Computed values

InScO3 in R3c by MACE-MPA-0 (machine-learned potential) -> formation energy from the elements -2.68 eV atom⁻¹
HgAsNI2 in Amm2, on the lattice of HgPNI2 by HSE06@PBE -> calculated electronic band gap 1.89 eV
MoN2Zr in P-3m1, +3% equibiaxial strain in (11-20) by LDA -> calculated electronic band gap 0.00 eV
zinc-blende AlP in F-43m by r²SCAN -> CBM effective mass 0.32 mₑ
MoW6 in Fmmm by EAM (force field) -> bulk modulus B0 305 GPa
C6Ta5Ti in P-3m1 by PET-OMat-S (machine-learned potential) -> minimum optical phonon frequency ω_min at the Γ point (imaginary modes negative) 70.24 1/cm
C2Ge2Si3Ta in Cmm2, at 5 GPa by LDA -> electronic density of states near the Fermi level (within about 0.2 eV) 0.321 states/eV per atom
rock salt CGe by r²SCAN (remark: doubtful: it includes the strain energy of another functional's geometry) -> formation energy from the elements 1.23 eV atom⁻¹
BaO6SrTi2 in Pmm2 by PBEsol -> calculated electronic band gap 1.82 eV [experimental value: Ba0.5Sr0.5TiO3 (alloy, Pm-3m): optical gap = 3.96 eV (film)]
AuNi3 in Pmmm by PBEsol -> theoretical density 12.78 g/cm^3, average nearest-neighbor distance 2.457 Å, lattice constant a 2.654 Å, unit-cell parameter b 3.409 Å, cell length c 5.356 Å, average distance from the Au site to its 12 nearest neighbors 2.640 Å
MoSi2-type Al2Os, +0.8% equibiaxial strain in (001) by PET-OMAD-S (machine-learned potential) (remark: without LO-TO splitting) -> highest phonon wavenumber at q = 0 (without LO–TO splitting) 447 1/cm
HfO8SnZr2 in Pmm2 by PBEsol -> theoretical density 7.538 g/cm^3, average nearest-neighbor distance 2.055 Å, lattice constant a 3.572 Å, unit-cell parameter b 3.577 Å, cell length c 10.48 Å, average distance from the Sn site to its 4 nearest neighbors 2.060 Å
CoHfNiSi2 in I-4m2 by PBEsol -> calculated electronic band gap 0.00 eV
ClGa2ITe2, two-dimensional (2D) nanosheet, in-plane εxx = εyy = +3% by PBEsol (remark: doubtful) -> ionization energy 6.27 eV
AlCu3In2O6 in C2/m by AM05 -> minimum optical phonon frequency ω_min at the Γ point (imaginary modes negative) 74.12 1/cm
Ag5Au3Sn8 in Pm by r2SCAN+SOC (remark: doubtful: it includes the strain energy of another functional's geometry) -> formation energy from the elements 0.00 eV atom⁻¹
In2Ga2AlAs5 in R3m, +3% biaxial strain in the (0001) plane by GFN1-xTB (tight binding) -> strain energy Es 12.89 meV per atom, mean biaxial stress (tension positive) 2.730 GPa
BaCaO6Zr2 in Cmmm by r2SCAN+rVV10 -> CBM effective mass 0.53 mₑ
Nb4AsP3 in C2, -1% biaxial strain in the (001) plane by LDA -> longest Nb bond length in the first coordination shell 2.553 Å, perpendicular strain ε⊥ along the (001) normal 0.419 %
Ag6AlSn in Pmm2 by MACE-MPA-0 (machine-learned potential) -> volume per atom 18.3 Å³ per atom
CoMoRuW in Pmmm by TPSS -> electronic density of states near the Fermi level (within about 0.2 eV) 0.806 states/eV per atom, average Fermi velocity 5.309 10⁵ m/s
beta-tin Ge in I41/amd by GFN1-xTB (tight binding) -> electronic density of states near the Fermi level (within about 0.2 eV) 0.400 states/eV per atom, average Fermi velocity 12.64 10⁵ m/s, total-energy difference E − E_P63/mmc 454.0 meV per atom
TaVMoC2 in R3m by PW91 -> electronic density of states near the Fermi level (within about 0.2 eV) 0.652 states/eV per atom
wurtzite MgO in P63mc, shear strain of +1.5% between the [11-20] and [1-100] directions by HSE06@PBE -> calculated min. direct gap 5.069 eV [experimental value: unstrained MgO (rock-salt, Fm-3m): band gap = 7.8 eV (approximate)]
AlInN4Sc2 in R3m, 30% unlike-species pairs, R3m ordering by PBEsol -> calculated electronic band gap 0.99 eV
CoNiSi4 in R-3m, -1.6% equibiaxial strain in (11-20) by GFN1-xTB (tight binding) -> strain energy Es 4.056 meV per atom, mean biaxial stress (tension positive) -2.962 GPa
KNaO6Sb2 in R3 by SevenNet-0 (machine-learned potential) -> formation energy from the elements -1.67 eV atom⁻¹
Se2W, two-dimensional (2D) nanosheet by PBE0@PBE -> ionization energy 5.64 eV
C2N2Nb3Zr in P-3m1, 25% unlike-species pairs, P-3m1 ordering by SevenNet-l3i5 (machine-learned potential) -> formation energy from the elements -0.92 eV atom⁻¹
In3AlO6 in R3 by PBE -> volume per atom 11.9 Å³ per atom
Na2NbO6Ta in C2 by r²SCAN (remark: doubtful) -> CBM effective mass 3.16 mₑ
α-Ta5Si3 in I4/mcm, -0.5% biaxial strain in the (001) plane by LDA -> lattice constant a 6.445 Å, cell length c 11.80 Å, theoretical density 13.40 g/cm^3, average nearest-neighbor distance 2.534 Å, minimum first-shell distance around Si 2.375 Å, longest Si bond length in the first coordination shell 2.951 Å [experimental value: unstrained Ta5Si3 (T2, tetragonal, I4/mcm): a = 6.513 Å; unstrained Ta5Si3 (tetragonal, I4/mcm): density = 12.66 g/cm³]